{"compound": "substrate-free HfO2 film 6 cation layers thick, cut parallel to the (001) plane of the tetragonal P42/nmc crystal", "system": "indexed in a 3.6 × 3.6 × 5.2 Å basis, double-sided NH3 adsorption, 1 per side per 25 Å² cell", "method": "r2SCAN+rVV10", "remark": "not checked against measurements; the film left that phase as it relaxed, and what it became depends on the search; sensitive to the arrangement of H; the k-mesh can miss a band edge", "ionisation energy (mean of both faces) [eV]": 5.29}
{"compound": "a free-standing (100) film of 6 cation layers cut from polar orthorhombic (Pca21) Hf0.5Zr0.5O2", "system": "polar axis c, Hf and Zr in alternate planes, with 2 NH3 taken up on each face per 26 Å² cell", "method": "one-shot HSE06 on r2SCAN+rVV10 orbitals and geometries", "remark": "not checked against measurements; sensitive to the arrangement of H; the k-mesh can miss a band edge", "ionisation energy (polarization's positive face) [eV]": 4.93}